Simulation summary

α-cristobalite SiO2(101) with 4.9 single silanols per nm², band of the Si-O stretch of OH bonded to Si (mixed with the motion of the slab's own bonds; the lower in wavenumber of 2 such; one mode per cell) at the reacting site after the step O-H* + Mo(NtBu)2(NMe2)2 → O-Mo(NtBu)2(NMe2)* + HNMe2, 1.6 nm² cell
functional: r2SCAN+rVV10
remark: not checked against measurements; the product may have lower forms
infrared intensity per cell for polarization perpendicular to the surface: 32 km/mol

clean Si(100)-p(2×2) with buckled dimers, band of the Si-Cl stretch of Cl bonded to Si (mixed with the motion of the slab's own bonds; one mode per cell) at the reacting site after the step HfCl4 → HfCl3* + Cl*, 1.2 nm² cell
functional: PBEsol
remark: not checked against measurements; the product may have lower forms
infrared intensity per cell for polarization perpendicular to the surface: 16 km/mol

β-Si3N4(0001) with 6.0 OH and 6.0 NH per nm², band of the torsion of OH bonded to Si (mixed with the bend of NH bonded to two Si; 3 modes per cell), 1.5 nm² cell
functional: PBEsol
remark: not checked against measurements; less sure, as it couples to atoms that were held; rough, from few k-points
IR intensity per cell summed over both in-plane directions: 13 km/mol